## rhombohedral IrNiSn₄ [R3̄m, No. 166]
DFT (PBEsol) results
ΔE_f: -0.27 eV/atom